Computed values

B2O3 in Cmcm
functional: phonons at Γ and the response to a field (r2SCAN)
AMSET input static dielectric constant ε_0: 4.2
effective PO phonon energy ħω_PO: 94 meV

Mo2Ga2C in P6_3/mmc
functional: DFT (r2SCAN)
formation energy from the elements: -0.15 eV/atom

cubic Laves phase PrFe2
functional: DFT-PBEsol
mean current spin polarization ⟨P⟩ (e-ph scattering only): 42 %
largest phonon-limited transport spin polarisation along any direction: 42 %
magnitude of the average transport spin polarization (electron–phonon scattering only): 42 %
electrical resistivity due to phonon scattering at 300 K along the least resistive direction: 39.52 micro-ohm cm

ScCoSn in P-62m
functional: DFT (r2SCAN)
crystal density: 7.04 g/cm^3
decomposition energy ΔE_d (compound minus competing phases): 41 meV atom⁻¹
E_coh: 4.44 eV/atom
DOS(E_F): 0.40 per eV per atom